* magnesium hafnium oxide (MgHfO₃) (R3c, no. 161): DFT-HSE06 energy of formation -3.3 eV per atom
* Mn₁₀Si₃Sb₃ (P6̄2m, no. 189): DFT-r2SCAN largest atomic moment 3.55 μB, magnetisation 1.48 T, size of the spin polarisation at Fermi level 24 %, lead of parallel spins over the best other order 22 meV per magnetic atom
* niobium cobalt carbide (Nb₃Co₃C) (Fd3̄m, no. 227): DFT-PBEsol density 8.85 g/cm³, energy above competing phases 31 meV/atom, states at Fermi level 0.86 per eV per atom
* Th-Al compound ThAl₁₂ (I4/mmm, no. 139): DFT-r2SCAN volume 17 Å³ per atom
* ThNi2Sn2 (P4/nmm), (201) surface, no spin: DFT-r2SCAN surface energy 1.4 J/m²
* SrGa4 (I4/mmm), (112) surface: RPBE (remark: relaxed again to a volume 8% larger than its try's) adsorption energy of N by RPBE 0.33 eV
* NiSrTeO₆ (P312, no. 149): DFT-r2SCAN volume 13 Å³ per atom
* In₃SbTe₃ (Cm, no. 8): r2SCAN+rVV10 volume 36 Å³ per atom
* samarium bismuth oxide (Sm₃BiO₆) (R3̄, no. 148): r2SCAN+rVV10 (remark: 4f moments left out) net moment 0.0 μB per atom
* NbON (I4₁md, no. 109): r2SCAN+rVV10 shear modulus 62 GPa, Young's modulus 169 GPa
* Li₂CN₂ (I4/mmm, no. 139): r2SCAN+rVV10 hole mass in the lightest direction 0.61 mₑ, hole mass in the heaviest direction 2.82 mₑ, distance from the holes' edge to the other spin's 0.00 eV, holes' distance to the next band at their edge 0.00 eV
* Y17Bi6ScO36 (P1), (001) surface: DFT-r2SCAN surface energy 0.9 J/m²
* tantalum manganese silicide (Ta₂Mn₃Si) (P6₃/mmc, no. 194): DFT-r2SCAN volume 13 Å³ per atom
* MgSb2(PO4)2(OH)2 (P1): DFT-r2SCAN net moment 0.0 μB per atom
* AgAu7 (Fm-3m), (110) surface: r2SCAN+rVV10 work function 5.0 eV
* lanthanum iridium phosphide (La₅Ir₁₉P₁₂) (P6̄2m, no. 189): DFT-PBEsol net moment 0.0 μB per atom